Simulation summary

- InOCl in Pmmn: r2SCAN+rVV10 electron effective mass 0.35 electron masses
- lithium thallium indium chloride (LiTl$_{2}$InCl$_{6}$) in Fm$\bar{3}$m, #225: r2SCAN+rVV10 electron effective mass 0.56 electron masses
- beryllium indium fluoride (BeInF$_{5}$) in Pnma, #62: r2SCAN+rVV10 electron effective mass 0.65 electron masses
- TlSnF3 in R3c: DFT (r2SCAN) electron effective mass 0.95 electron masses
- PbThSi2O8 in I-4m2: r2SCAN+rVV10 electron effective mass 0.39 electron masses
- beryllium gallium aluminum iodide (Be$_{3}$Ga$_{7}$AlI$_{16}$) in P1, #1: r2SCAN+rVV10 electron effective mass 0.63 electron masses
- TlSn2F5 in P21/m: DFT (r2SCAN) electron effective mass 1.37 electron masses
- Br$_{2}$FIn in C2/m, #12: r2SCAN+rVV10 electron effective mass 0.50 electron masses